crystal  symmetry  system  method  net atomic charge of I from Bader analysis, defect charge state +2 [e]  net atomic charge of I from Bader analysis, defect charge state 0 [e]
ordered Ga0.5Al0.5Sb  P-4m2  I at the Sb position, ordered alloy  r2SCAN+rVV10  -0.68  -0.73